Calculated properties

AgHSe (Aem2), under biaxial strain of +1% in the (100) plane by HSE06+D3(BJ) (remark: doubtful: it relaxed to a cell whose proportions differ from the given one's by over 8%) => volume 19.8 Å³ per atom
Sn2SiGe3 (Cm) by HSE => energy of formation 0.06 eV per atom
ScFrSe2 (P63/mmc) by r²SCAN (remark: without LO-TO splitting) => top optical phonon 283 cm⁻¹
Al5Ni2Ru3 (P4/mmm) by HSE => volume 12.7 Å³ per atom